DFT results

| Formula | Space group | Case | Theory | Remark | Result |
|---|---|---|---|---|---|
| Ir | - | substitutional Ru dopant (RuIr) | DFT (PBEsol) | this method missed its lab check | relaxation volume ΔV_rel -0.8 Å³; slope of the defect formation energy versus biaxial strain in the (111) plane (tensile positive) 27 meV/%; formation energy change per unit tensile strain under [100] uniaxial stress 8 meV/% |
| CH3C(CH2)OH on the Ni/Si-terminated (111) surface of NiSi | - | - | detailed balance with unit sticking on RPBE//rev-vdW-DF2 | the same calculation in rev-vdW-DF2 missed its lab check on binding energies | log10 of the desorption rate constant in s⁻¹ at 200 °C 12.0; log10 of the desorption rate constant in s⁻¹ at 300 °C 13.1; log10 of the desorption rate constant in s⁻¹ at 400 °C 13.9 |
| Si0.5Ge0.5(100) with each Si–Ge dimer capped by OH at Si and H at Ge, alternating sides along the row | - | etch step (*Ge)(*GeH)(*Si)Si(OH) + HBr(g) → (*Ge)(*GeH)(*Si)SiBr + H2O(g) (HBr replacing OH), at the Si that starts bonded to O at 1.66, Si at 2.36, Ge at 2.40 and Ge at 2.47 Å, whose 1.66 Å bond breaks, 1.22 nm² cell | HSE06-D3(BJ)//r2SCAN+rVV10 with a CCSD(T) cluster correction | r2SCAN+rVV10 missed its lab check on barriers; one random arrangement of the alloy | ΔE‡ relative to the adsorbed reactants 0.77 eV; transition-state energy relative to the separated reactants 0.36 eV; backward barrier from the surface-bound products 1.06 eV |
| δ-Ni5Ga3 | - | (011) top surface, current along [100], single crystal with fully diffuse surfaces, with the a axis shorter than b | r2SCAN + a Boltzmann size-effect model | not checked against measurements; its bulk resistivity comes from a calculation that missed its lab check | 295 K resistivity of a 5 nm-thick film 23.4 μΩ·cm; 295 K resistivity of a 10 nm-thick film 17.5 μΩ·cm; 295 K resistivity of a 20 nm-thick film 14.3 μΩ·cm |
| CoSi2 (cobalt silicide) | Fm-3m | Na-for-Si substitution (NaSi) | r2SCAN meta-GGA | not checked against measurements | dissolution energy of Na with elemental bulk Na and Si as reference states 3.51 eV |
| amorphous In-Ga-Zn oxide (In:Ga:Zn = 1:3:2) | - | O atom (of a hydroxyl; neighbours Ga at 1.94 Å (which has 5 O), Ga at 2.00 Å (5 O); H at 0.971 Å; 0.97 Å from the defect) at an O vacancy holding two H (charge +2; as one H on metal and a hydroxyl; the missing O was bonded to 1 In, 1 Ga and 2 Zn; nearest metals Ga at 1.7 Å, Zn at 2.1 Å, Zn at 2.3 Å, In at 2.8 Å and Ga at 3.5 Å) | LAK on r2SCAN geometries | such values missed their lab check; a learned potential made the glass | ¹⁷O quadrupolar coupling constant C_Q 7.47 MHz; EFG tensor asymmetry 0.71 |
| Mo(NH2)I3 on Mo/N-terminated β-Mo2N(001) | - | - | rev-vdW-DF2 | this method missed its lab check; the program warned about an electronic state; close to its periodic image, so may depend on the cell's size; some starts fell apart, so it may be short-lived | energy of formation from Mo(s), HI(g), NH3(g) and H2(g) -6.76 eV |
| Ge | - | substitutional Rh dopant (RhGe) | DD-RSH-CAM | an unsure finite-size correction; spin-orbit coupling matters here, and is left out; less sure for a partly filled d or f shell; a charge may not be stable; this method missed its lab check | E(0/+) - E_VBM 0.07 eV; E_CBM - E(0/+) 0.65 eV |